Calculated properties

Formula & Space group & Functional & Remark & Result \\
\hline
ZrLiRbF6 & P312, trigonal & PBEsol & without LO-TO splitting & top zone-centre optical mode 568 cm-1 \\
Al5PtMoNb & Pmm2, orthorhombic & MACE-MPA-0 (machine-learned potential) & - & formation energy -0.48 eV per atom \\